crystal, system, functional, remark, germanium–hydrogen bond length [Å], minimum Ge–Ge bond length [Å], longest Ge-Ge bond distance [Å], Ge–Ge_ads bond length [Å]
"Si0.5Ge0.5(100)-(2×1), with one H on each dimer atom", "surface Ge atom (bonded to H and 2 Ge, and to Ge of the adsorbate; level with the adsorbate-free surface's top heavy atom) beside reacted GeCl4 (split into Cl3Ge (on Ge) and Cl (on Si)), coverage 0.82 per nm²", r2SCAN+rVV10, one random arrangement of the alloy; other products may be lower, 1.55, 2.43, 2.45, 2.45